Simulation summary

Ca6Sn2NF (Fm-3m), at 300 K by r2SCAN -> median heat-carrier MFP 18 nm, thermal-conductivity-weighted median phonon group velocity 2.4 km s⁻¹, median lifetime of heat-carrying phonons 7.9 ps
InGeTe3 (R-3), at 300 K by r2SCAN+rVV10 -> median heat-carrier MFP 35 nm, thermal-conductivity-weighted median phonon group velocity 1.7 km s⁻¹, median lifetime of heat-carrying phonons 18 ps
B-type Er2SiO5, at 600 K by r2SCAN -> median heat-carrier MFP 14 nm, thermal-conductivity-weighted median phonon group velocity 2.5 km s⁻¹, median lifetime of heat-carrying phonons 5.4 ps
AlLu3O6 (Cmc21), at 300 K by r2SCAN -> median heat-carrier MFP 50 nm, thermal-conductivity-weighted median phonon group velocity 2.7 km s⁻¹, median lifetime of heat-carrying phonons 16 ps
Ca2AsI (R-3m), at 300 K by r2SCAN+rVV10 -> median heat-carrier MFP 11 nm, thermal-conductivity-weighted median phonon group velocity 1.9 km s⁻¹, median lifetime of heat-carrying phonons 6.5 ps
CsTmS2 (R-3m), at 300 K by r2SCAN+rVV10 -> median heat-carrier MFP 29 nm, thermal-conductivity-weighted median phonon group velocity 1.9 km s⁻¹, median lifetime of heat-carrying phonons 14 ps
ZnMgSe2 (P-4m2), at 300 K by r2SCAN+rVV10 -> median heat-carrier MFP 100 nm, thermal-conductivity-weighted median phonon group velocity 2.2 km s⁻¹, median lifetime of heat-carrying phonons 44 ps
rhombohedral TiBaO3 (R3m), at 600 K by r2SCAN -> median heat-carrier MFP 11 nm, thermal-conductivity-weighted median phonon group velocity 3.3 km s⁻¹, median lifetime of heat-carrying phonons 2.8 ps
Mg4MnO5 (C2/m), at 600 K by r2SCAN+U -> median heat-carrier MFP 17 nm, thermal-conductivity-weighted median phonon group velocity 5.0 km s⁻¹, median lifetime of heat-carrying phonons 3.0 ps
ZnMgO2 (Pmc21), at 600 K by r2SCAN -> median heat-carrier MFP 42 nm, thermal-conductivity-weighted median phonon group velocity 3.2 km s⁻¹, median lifetime of heat-carrying phonons 12 ps
ilmenite-type TiZnO3, at 300 K by r2SCAN -> median heat-carrier MFP 34 nm, thermal-conductivity-weighted median phonon group velocity 3.9 km s⁻¹, median lifetime of heat-carrying phonons 7.2 ps
AgSiF6 (P-1), at 300 K by r2SCAN -> median heat-carrier MFP 13 nm, thermal-conductivity-weighted median phonon group velocity 2.6 km s⁻¹, median lifetime of heat-carrying phonons 4.7 ps
RhNiF6 (R-3), at 300 K by r2SCAN+U -> median heat-carrier MFP 32 nm, thermal-conductivity-weighted median phonon group velocity 3.1 km s⁻¹, median lifetime of heat-carrying phonons 10 ps
Al2Cs3F9 (P63/mmc), at 300 K by r2SCAN -> median heat-carrier MFP 5.5 nm, thermal-conductivity-weighted median phonon group velocity 1.6 km s⁻¹, median lifetime of heat-carrying phonons 3.7 ps
GaPdF6 (P-1), at 300 K by r2SCAN -> median heat-carrier MFP 30 nm, thermal-conductivity-weighted median phonon group velocity 3.2 km s⁻¹, median lifetime of heat-carrying phonons 8.6 ps
MnCsF4 (P4/n), at 300 K by r2SCAN+U -> median heat-carrier MFP 1.1 nm, thermal-conductivity-weighted median phonon group velocity 1.7 km s⁻¹, median lifetime of heat-carrying phonons 0.68 ps
VTiO4 (C2/m), at 300 K by r2SCAN+U -> median heat-carrier MFP 45 nm, thermal-conductivity-weighted median phonon group velocity 3.7 km s⁻¹, median lifetime of heat-carrying phonons 9.5 ps
AlB2-type YB2 (P6/mmm), at 600 K by r2SCAN -> median heat-carrier MFP 49 nm, thermal-conductivity-weighted median phonon group velocity 4.3 km s⁻¹, median lifetime of heat-carrying phonons 11 ps
Bi2Ni4Zr2HfSb2 (I-42m), at 600 K by r2SCAN -> median heat-carrier MFP 40 nm, thermal-conductivity-weighted median phonon group velocity 2.4 km s⁻¹, median lifetime of heat-carrying phonons 15 ps
La2Te2S (Cmc21), at 600 K by r2SCAN+rVV10 -> median heat-carrier MFP 8.3 nm, thermal-conductivity-weighted median phonon group velocity 1.5 km s⁻¹, median lifetime of heat-carrying phonons 5.4 ps
Ca4CeN4 (C2/m), at 300 K by r2SCAN -> median heat-carrier MFP 28 nm, thermal-conductivity-weighted median phonon group velocity 3.3 km s⁻¹, median lifetime of heat-carrying phonons 7.2 ps
Ni3Ag4Sb2O10 (C2/m), at 300 K by r2SCAN+U -> median heat-carrier MFP 110 nm, thermal-conductivity-weighted median phonon group velocity 3.2 km s⁻¹, median lifetime of heat-carrying phonons 36 ps
Ru2O5 (C2/m), at 300 K by r2SCAN -> median heat-carrier MFP 100 nm, thermal-conductivity-weighted median phonon group velocity 3.1 km s⁻¹, median lifetime of heat-carrying phonons 25 ps
Ti3Li2O7 (P21/m), at 300 K by r2SCAN -> median heat-carrier MFP 24 nm, thermal-conductivity-weighted median phonon group velocity 3.8 km s⁻¹, median lifetime of heat-carrying phonons 5.9 ps